Within HSE06+rVV10 on r2SCAN+rVV10 geometries, Cu adatom on freestanding 1H-MoS2 (monolayer, ε = 4% biaxial tension) with one S vacancy on each side, nearest to each other (remark: not checked against measurements; leaving the opening costs more) is found to have a ΔE‡ for passage through the sheet, relative to the landing site of 0.92 eV. Within r2SCAN+rVV10, Ga on pristine free-standing 1L h-BN (single atom) (remark: not checked against measurements) is found to have a ΔE‡ for passage through the sheet, relative to the landing site of 7.11 eV. one Co atom on free-standing pristine monolayer 1H-WSe2, at 2% biaxial tension was studied in RPBE on r2SCAN+rVV10 geometries (remark: not checked against measurements; a trap on the path costs more to leave), where its ΔE‡ for passage through the sheet, relative to the landing site equals 0.68 eV. Within HSE06+rVV10 on r2SCAN+rVV10 geometries, one Ta atom on suspended single-layer 1H-MoSe2 with one O substituting for Se on the upper side (remark: not checked against measurements; the atom pulls one of the sheet's from its place; a trap on the path costs more to leave; leaving the opening costs more) is found to have an Eb(top→bottom) through the sheet, referenced to the landing site of 1.13 eV and an Ea for penetration of the sheet from below, from the landing site of 1.75 eV. one Bi atom on free-standing graphene with a divacancy rebuilt as three pentagons and three heptagons was studied in RPBE on r2SCAN+rVV10 geometries (remark: not checked against measurements; assumes that the spin changes freely), where its ΔE‡ for passage through the sheet, relative to the landing site equals 8.49 eV. one Ru atom on free-standing monolayer 1T-PtSe2 with one Pt vacancy was studied in rev-vdW-DF2 on r2SCAN+rVV10 geometries (remark: not checked against measurements; a trap on the path costs more to leave; from below, a trap on the path costs more to leave; assumes that the spin changes freely), where its Eb(top→bottom) through the sheet, referenced to the landing site equals 1.14 eV and its Ea for penetration of the sheet from below, from the landing site equals 3.52 eV. individual Li atom on a free-standing 1H-MoSe2 membrane with a hole of one Mo atom and the six Se atoms bonded to it was studied in RPBE on r2SCAN+rVV10 geometries (remark: not checked against measurements; the top is a crossing of two electronic states; the empty opening is metastable; assumes that the spin changes freely; leaving the opening costs more), where its ΔE‡ for passage through the sheet, relative to the landing site equals 0.05 eV and its barrier to cross the sheet from its most stable binding site equals 0.00 eV. Na single atom on pristine 1H-phase NbS2 monolayer, free-standing was studied in rev-vdW-DF2 (remark: not checked against measurements), where its ΔE‡ for passage through the sheet, relative to the landing site equals 5.71 eV. free-standing h-BN monolayer with one hexagonal ring removed and its 6 rim atoms each terminated with one H, plus one Ca adatom was studied in rev-vdW-DF2 on r2SCAN+rVV10 geometries (remark: not checked against measurements), where its ΔE‡ for passage through the sheet, relative to the landing site equals 1.47 eV. one Zn atom on free-standing graphene with a six-atom hole (one ring) whose 6 rim atoms each carry one F was studied in rev-vdW-DF2 on r2SCAN+rVV10 geometries (remark: not checked against measurements; a trap on the path costs more to leave), where its ΔE‡ for passage through the sheet, relative to the landing site equals 3.53 eV. Within rev-vdW-DF2 on r2SCAN+rVV10 geometries, Mn single atom + V_Te(top) + V_Te(bottom), same column, in free-standing 1H-MoTe2 monolayer (remark: not checked against measurements; a trap on the path costs more to leave; assumes that the spin changes freely; leaving the opening costs more) is found to have a ΔE‡ for passage through the sheet, relative to the landing site of 0.46 eV. Ti/1T-PtSe2 monolayer with one upper-face Se monovacancy (one Ti atom, no substrate) was studied in r2SCAN+rVV10 (remark: not checked against measurements), where its Eb(top→bottom) through the sheet, referenced to the landing site equals 3.01 eV and its Ea for penetration of the sheet from below, from the landing site equals 0.26 eV. Sc single atom on pristine 1H-phase TaS2 monolayer, free-standing was studied in rev-vdW-DF2 (remark: not checked against measurements), where its ΔE‡ for passage through the sheet, relative to the landing site equals 4.32 eV. one Ti atom on free-standing monolayer 1H-MoTe2 with one Mo vacancy was studied in r2SCAN+rVV10 (remark: not checked against measurements; the top is a crossing of two electronic states; a trap on the path costs more to leave; leaving the opening costs more), where its ΔE‡ for passage through the sheet, relative to the landing site equals 0.14 eV. Within rev-vdW-DF2 on r2SCAN+rVV10 geometries, one lithium atom on an unsupported 1T-HfS2 monolayer with two sulfur vacancies, one on each side, at the closest possible distance (remark: not checked against measurements) is found to have a ΔE‡ for passage through the sheet, relative to the landing site of 1.86 eV. Within rev-vdW-DF2 on r2SCAN+rVV10 geometries, one Li atom on free-standing monolayer 1H-MoS2 with one S vacancy in the top face, under 4% biaxial tensile strain (remark: not checked against measurements; assumes that the spin changes freely) is found to have an Eb(top→bottom) through the sheet, referenced to the landing site of 3.69 eV and an Ea for penetration of the sheet from below, from the landing site of 3.69 eV.